{"formula": "RhAsSe", "sg": "Pca21", "xc": "r2SCAN+rVV10", "formation energy [eV/atom]": -0.69}
{"formula": "La2Zr3Ru2SnTe", "sg": "P4/nmm", "xc": "DFT (r2SCAN)", "volume [Å³/atom]": 25.2}
{"formula": "TeSeO5", "sg": "P-1", "xc": "r2SCAN+D4", "volume [Å³/atom]": 14.4}
{"formula": "NaBaSb", "sg": "P-62m", "xc": "hybrid DFT (HSE06)", "calculated least direct gap [eV]": 1.37, "calculated band gap with spin-orbit coupling [eV]": 1.24}
{"formula": "Sr2MgGeTe", "sg": "P6_3/mmc", "xc": "r2SCAN+rVV10", "formation energy [eV/atom]": -1.15}
{"formula": "K4Zn2OS3", "sg": "Cm", "xc": "hybrid DFT (HSE06)", "volume [Å³/atom]": 24.1}
{"formula": "Ca3Pd2C12", "sg": "P6/mmm", "xc": "DFT (r2SCAN)", "magnetic moment [μB/atom]": 0.00}
{"formula": "MgS", "sg": "P4/m", "xc": "DFT (r2SCAN)", "shear modulus [GPa]": 49, "Young's modulus [GPa]": 120}
{"formula": "CsTmZrSe4", "sg": "P-1", "xc": "r2SCAN+rVV10", "volume [Å³/atom]": 33.2}
{"formula": "WGa2", "sg": "Cmcm", "case": "(101) surface", "xc": "DFT (r2SCAN)", "surface energy [J/m2]": 1.76}
{"formula": "V3Co4Be7Si", "sg": "Fm-3m", "case": "(111) surface plane", "xc": "DFT (r2SCAN)", "surface energy [J/m2]": 2.98}
{"formula": "Mn2Pd7I", "sg": "I4/mmm", "xc": "DFT (r2SCAN)", "magnetic moment [μB/atom]": 0.01}